{"compound": "Ta₄Rh₅Sb₅ (tantalum rhodium antimonide)", "space_group": "I4̄", "system": "(3 1 2) surface plane, terminated by Rh over Ta₄Rh₃Sb₄", "method": "r2SCAN", "E_vac − EF [eV]": 4.37}
{"compound": "zinc-blende aluminium arsenide", "system": "Auᵢ migration, q = -1", "method": "RPA+ on HSE06's orbitals", "activation energy for 3D migration [eV]": 0.75}
{"compound": "Sr₃Co(CN)₃", "space_group": "P6₃/m", "system": "point defect V_C", "method": "r2SCAN with HSE06 band edges", "no. of unpaired electrons for defect charge +1": 1, "no. of unpaired electrons for defect charge -1": 1, "no. of unpaired electrons for defect charge -2": 0.00}
{"compound": "Zn2SnSe4", "space_group": "I-4", "system": "self-trapped electron", "method": "r2SCAN+rVV10", "remark": "no self-trapped carrier was found", "trapping energy [eV]": 0.00}
{"compound": "ordered GeSe₀.₂₅S₀.₇₅", "space_group": "P1̄", "system": "(0 0 1) surface plane, terminated by 2 Ge over 2 S", "method": "r2SCAN+rVV10", "cleavage energy [meV Å⁻²]": 32.4, "isotropic surface stress f (tensile positive) [N/m]": 0.0}
{"compound": "Tb₄Fe₃B₆ (terbium iron boride)", "space_group": "C2/m", "system": "(1 0 0) surface plane, terminated by Fe over 2 B", "method": "r2SCAN", "E_vac − EF [eV]": 3.61}
{"compound": "c-diindium trioxide", "system": "W_In–C_O center", "method": "r2SCAN", "remark": "a level of C_O–W_In may be missing", "metastable E(4+/3+) - E_VBM [eV]": 0.42, "metastable E(3+/2+) - E_VBM [eV]": 1.16, "metastable E(2+/+) - E_VBM [eV]": 0.84}
{"compound": "HfGe2", "space_group": "Cmcm", "system": "(001) surface, ending in HfGe2 over HfGe2", "method": "r2SCAN", "E_vac − EF [eV]": 4.26}
{"compound": "Rb2Li14Pb3O14", "space_group": "Immm", "system": "Rb on the Li site, site 16o at 0.23 0.34 0.13", "method": "r2SCAN with HSE06 band edges", "300 K emission peak width (FWHM) for capture of a CBM electron by the +1 charge state [eV]": 0.64}
{"compound": "Si₂.₆₁₁Te₀.₃₈₉N₄", "space_group": "P6₃/m", "system": "configurationally random alloy", "method": "r2SCAN", "remark": "The cell didn't keep the structure that is given, since its atoms moved up to 1.3 Å from their sites, so its values are those of a distorted form", "ΔEf [eV/atom]": -0.84}
{"compound": "Li₃P₇ (trilithium heptaphosphide)", "space_group": "P2₁2₁2₁", "system": "point defect O_P, Wyckoff position 4a (0.03, 0.93, 0.23)", "method": "HSE06", "remark": "further charges may be stable", "E(+/-) - E_VBM [eV]": 1.02, "E_CBM - E(+/-) [eV]": 1.51}
{"compound": "Sc-Mg-Co compound ScMgCo₄", "space_group": "F4̄3m", "system": "(1 0 0) surface plane, terminated by a half layer of Mg over 2 Co", "method": "r2SCAN", "local moment on the cobalt atoms nearest the surface [Bohr magnetons]": 1.81, "local moment on the scandium atoms nearest the surface [Bohr magnetons]": 0.42}
{"compound": "ordered In₀.₅Al₀.₅Sb", "space_group": "R3m", "system": "point defect Sb_In", "method": "HSE06", "E(2+/+) - E_VBM [eV]": 0.40, "E_CBM - E(2+/+) [eV]": 0.76, "E(+/0) - E_VBM [eV]": 0.88, "E_CBM - E(+/0) [eV]": 0.28}
{"compound": "SrV₀.₂₅Ge₀.₇₅O₃", "space_group": "Pm3̄m", "system": "configurationally random alloy", "method": "r2SCAN+U", "site-averaged size of the atomic-sphere spin moment on vanadium [Bohr magnetons]": 0.78}
{"compound": "2H-moly disulfide", "system": "Se_S–C_S center", "method": "HSE06", "pairing energy for Fermi level at the valence band maximum (positive means attraction) [eV]": 0.12, "pairing energy for Fermi level in the middle of the gap (positive means attraction) [eV]": 0.04, "pairing energy for neutral defects (positive means attraction) [eV]": 0.12}
{"compound": "kyanite-type Al2GeO5", "space_group": "P-1", "system": "(010) surface, ending in Al2O4 over AlGe2O4, from the bulk band edges", "method": "r2SCAN", "electron affinity χ [eV]": 2.54}
{"compound": "Ba-Sr-Ga compound BaSrGa", "space_group": "I4mm", "method": "r2SCAN+rVV10", "saturation magnetic polarisation Js [T]": 0.023, "spin polarisation at the Fermi level [%]": 33}
{"compound": "LaInO₃ (lanthanum indium oxide)", "space_group": "P6₃cm", "system": "(213̄0) surface plane, terminated by a half layer of O over 0.5 In (out of LaInO), a half layer of O, LaIn₀.₅O₂ (out of LaInO₃) and LaInO₃, from the bulk band edges", "method": "HSE06", "IP [eV]": 6.36}
{"compound": "ScPSe2S2", "space_group": "P-1", "system": "(001) surface, ending in S over Se", "method": "r2SCAN+rVV10", "surface energy per unit area [J m⁻²]": 0.12}
{"compound": "monoclinic hafnium(IV) oxide", "space_group": "P2₁/c", "system": "F_O–C_O center", "method": "HSE06", "E(4+/2+) - E_VBM [eV]": 2.58, "E_CBM - E(4+/2+) [eV]": 3.10, "E(2+/-) - E_VBM [eV]": 2.73, "E_CBM - E(2+/-) [eV]": 2.95}
{"compound": "BiV₃O₉ (bismuth vanadium oxide)", "space_group": "C222₁", "system": "(0 1 0) surface plane, terminated by 2 O over 2 V, from the bulk band edges", "method": "r2SCAN", "IP [eV]": 9.07}
{"compound": "high-pressure clinoenstatite (magnesium metasilicate)", "system": "point defect Li_Mg, 4e (0, 0.73, 0.25)", "method": "DD-RSH-CAM", "remark": "further charges may be stable", "E(0/-) - E_VBM [eV]": 2.68, "E_CBM - E(0/-) [eV]": 6.31}
{"compound": "KAl₂Br₇ (potassium aluminum bromide)", "space_group": "P2₁/c", "system": "(1 0 1̄) surface plane, terminated by a half layer of Br over Br, a half layer of Br and AlBr", "method": "r2SCAN+rVV10", "surface energy per unit area [J m⁻²]": 0.14}
{"compound": "Ba(AsF₆)F", "space_group": "P1̄", "system": "point defect Hᵢ, optimal growth conditions for forming the defect", "method": "r2SCAN with HSE06 band edges", "formation energy for EF in the middle of the band gap [eV]": 0.02}
{"compound": "Ba2CoGe2O7", "space_group": "P-421m", "system": "(100) surface, ending in O over Ba, from the bulk band edges", "method": "r2SCAN+U", "electron affinity χ [eV]": 2.72}
{"compound": "smirnite (Bi₂O₂(TeO₃))", "system": "point defect V_Te[0], Te-rich", "method": "r2SCAN+rVV10", "E_f (unrelaxed) [eV]": 9.18, "ΔM_net [Bohr magnetons]": 2}
{"compound": "ordered Ba₀.₅Ca₀.₅Te₂", "space_group": "P4/nbm", "system": "point defect O_Te, optimal growth conditions for forming the defect", "method": "r2SCAN+rVV10 with HSE06 band edges", "remark": "further charges may be stable", "formation energy for EF in the middle of the band gap [eV]": 1.28}
{"compound": "RbZn4(BO3)3", "space_group": "P2/c", "system": "Be on B's site, site 2f at 0.5 0.65 0.25", "method": "r2SCAN with HSE06 band edges", "remark": "further charges may be stable", "300 K emission peak width (FWHM) for capture of a CBM electron by the 0 charge state [eV]": 0.66}
{"compound": "Si2N2O", "space_group": "Cmc21", "system": "C on N's site next to a vacancy of N", "method": "HSE06", "remark": "C_N–v_N can rearrange into a lower defect; at or just beyond a band edge in HSE06", "E(2-/3-) - E_VBM [eV]": 6.85, "E_CBM - E(2-/3-) [eV]": -0.24}
{"compound": "AgCuZnSnTe₄", "space_group": "I4̄", "system": "point defect Mg_Cu, optimal growth conditions for forming the defect", "method": "r2SCAN+rVV10 with HSE06 band edges", "energy of formation for net charge +1 with the electron chemical potential at the VBM [eV]": 0.38, "energy of formation for net charge 0 with the electron chemical potential at the VBM [eV]": 0.81}
{"compound": "CuInW2O8", "space_group": "C2/c", "system": "Sn on In's site, in the growth that favours it most", "method": "r2SCAN with HSE06 band edges", "remark": "further charges may be stable", "formation energy for EF in the middle of the band gap [eV]": 1.12}
{"compound": "InGaZnO₄ (indium gallium zinc oxide)", "space_group": "P2/m", "system": "Fᵢ–Sn_In center, compositionally ordered alloy", "method": "PBE0", "remark": "Sn_In–F_i(+2) can rearrange into a lower defect; Sn_In–F_i(+1) is lower with its parts further apart; the host may rearrange around Sn_In–F_i(+1); Sn_In–F_i can rearrange into a lower defect", "E(2+/+) - E_VBM [eV]": 0.43}